DFT results

According to PBEsol ΔSCF on r2SCAN+rVV10 geometries, an N atom (in C6H18N3Sn; bonded to 2 C and Sn) of reacted Sn(NMe2)4 (split into C6H18N3Sn (on Ru) and C2H6N (on Ru)) on bare Ru(0001) (coverage 0.99 per nm²) (remark: its lab check passed, but had no case like this; other products may be lower; the hole is probably overscreened in this small cell; a charge-transfer final state, so the main line may lie higher) has a N 1s core-level binding energy (CLBE, Fermi-level reference, aligned to one measured peak) of 398.14 eV.
According to HISS, Sn on Ga's site next to a vacancy of O in InGaZnO4 (P2/m) (with its cations ordered, on the O site with 1 Ga + 3 In neighbours at a mean 2.15 Å, net spin 0 μB at charge +3 and 1 μB at charge +2, in a metastable form at charge +2) (remark: one charge is never the lowest (negative U); the pair isn't bound at some charges; from an extrapolated curve; such values missed their lab check) has a Franck–Condon relaxation energy in charge state +2 after a vertical transition from charge state +3 of 1.42 eV and a Huang–Rhys factor in charge state +2, starting from the geometry of charge state +3 of 62.
According to transition-state theory with Eckart tunneling on ωB97M-V//ωB97X-D3(BJ), the gas-phase reaction Hf(CH3O)3Cp + Si(OH)(NH2)3 → Hf(OSi(NH2)3)(CH3O)2Cp + CH3OH (second reactant: a molecular model of a silanol on nitride; surface modeled: silicon nitride) (remark: not checked against measurements; overstated, as the saddle lies below the reactants) has a log10 of the high-pressure-limit rate constant (cm³ molecule⁻¹ s⁻¹) at 100 °C of -13.0, a log10 of the high-pressure-limit rate constant (cm³ molecule⁻¹ s⁻¹) at 200 °C of -13.9, a log10 of the high-pressure-limit rate constant (cm³ molecule⁻¹ s⁻¹) at 300 °C of -14.5 and a log10 of the high-pressure-limit rate constant (cm³ molecule⁻¹ s⁻¹) at 400 °C of -14.9.
According to rev-vdW-DF2, the band of the Mo-O stretch of O bonded to Mo (one mode per cell) at the reacting site after the step O-H* + MoOCl4 → O-MoOCl3* + HCl on surface-hydroxylated α-Al2O3(0001) with bridge-bonded OH at an areal density of 15.3 nm⁻² (lateral cell size 1.4 nm²) (remark: such values missed their lab check in r2SCAN+rVV10; the product may have lower forms) has an ω_harm of 973 cm^-1.
According to harmonic transition-state theory on rev-vdW-DF2, the elementary step NH3* + * → NH2* + H* on Ir(111) (remark: this method missed its lab check on barriers) has a base-10 logarithm of the forward reaction rate constant in s⁻¹ at 200 °C of 0.7, a base-10 logarithm of the forward reaction rate constant in s⁻¹ at 300 °C of 2.7, a base-10 logarithm of the forward reaction rate constant in s⁻¹ at 400 °C of 4.2, a lg(k_rev/s⁻¹) at 300 °C, site-normalised, unit coverages of 5.3 and a log10 of the reactive sticking coefficient at 300 °C of -2.2.
At the ωB97X-D3(BJ) level, the protonolysis reaction WOCl4(g) + N2H4(g) → WO(NH2NH)Cl3(g) + HCl(g) shows an entropy of reaction at 298 K and 1 bar of -22.1 J/(mol K) and a vibrational zero-point term in Δ_rH of -8.3 kJ mol⁻¹.
According to r²SCAN, interstitial C next to interstitial H in diamond cubic Si (Fd-3m) (charge +1, Cs symmetry, local vibrational mode: the 4th highest of 7) has a harmonic vibrational wavenumber of 825 cm^-1, a harmonic frequency with ¹³C substituted for ¹²C at the defect C atom of 804 cm^-1 and a harmonic wavenumber for ²⁸Si → ³⁰Si substitution at a site 1.80 Å from the C atom of the defect of 817 cm^-1.
According to binary-encounter-Bethe (BEB) theory on Hartree-Fock orbitals with an ωB97M-V threshold, gaseous OsOCl3 (name: trichlorooxoosmium) (remark: not checked against measurements; Hartree-Fock's electronic state may differ from DFT's) has a total electron-impact ionization cross section Q_ion(70 eV) of 13.8 Å², a total electron-impact ionization cross section Q_ion(100 eV) of 13.6 Å², a total electron-impact ionization cross section Q_ion(200 eV) of 11.1 Å², a total electron-impact ionization cross section Q_ion(500 eV) of 6.59 Å² and a total electron-impact ionization cross section Q_ion(1000 eV) of 4.02 Å².
At the RPBE level, NO on clean CoSi2(111) with a Si-Co-Si trilayer termination (0.91 intact molecules per nm²) (remark: not checked against measurements) shows an adsorbate binding energy E_b (more negative = stronger binding) of -1.29 eV.
According to PBEsol ΔSCF on r2SCAN+rVV10 geometries, a surface Rh atom (bonded to H and 9 Rh; level with the adsorbate-free surface's top heavy atom; one of 2 alike) beside reacted BuSH (split into C4H9S (on Rh) and H (on Rh)) on bare Rh(111) slab (coverage 1.01 × 10¹⁴ cm⁻²) (remark: its lab check passed, but had no case like this; other products may be lower) has a Rh 3d5/2 core-level binding energy (CLBE, Fermi-level reference, aligned to one measured peak) of 306.79 eV and a Rh 3d5/2 chemical shift referenced to the substrate's own Rh 3d5/2 line of -0.43 eV.
At the HISS level, V_O–N complex near the a-Al2O3/a-In3GaZn2O8 interface (at a depth of 6.7 Å in amorphous In3GaZn2O8 from interface 2) (remark: one site in one model; shallow levels aren't counted; includes a wider rearrangement of the stack) shows a stable charge state at the VBM of amorphous In3GaZn2O8 of 4 e and a stable charge state at the CBM of amorphous In3GaZn2O8 of -1 e.
At the transition-state theory on HSE06-D3(BJ)//r2SCAN+rVV10 level, the reaction O-H* + RuCpEt(CO)2 → O-RuEt(CO)2* + CpH (RuCpEt(CO)2 = dicarbonyl(cyclopentadienyl)(ethyl)ruthenium) at a full inhibitor layer of (dimethylamino)trimethylsilane (bound by SiMe3(NMe2) + H* → SiC3H9* + C2H7N; 2.8 per nm²), less one molecule per cell, on a-SiO2 with a surface OH coverage of 4.1 per nm² (1.45 nm² periodic slab, gas held at 10 Pa) (remark: not checked against measurements; one patch of a glass that a learned potential made; the slab has a lower form; with estimated vibrations) shows an Arrhenius parameter E_a for the rate constant from the adsorbed state at 250 °C of 1.85 eV, a common logarithm of the forward reaction rate coefficient (per second, from the adsorbed state) at 250 °C of -5.2, a log10(k_rev/s⁻¹) at 250 °C of 8.9, an Arrhenius activation energy for desorption of the gaseous product at 250 °C of 0.87 eV, a log10(k_des/s⁻¹) of the gaseous product at 250 °C of 8.2 and a log10 of the fraction of impinging molecules that react at 250 °C of -17.2.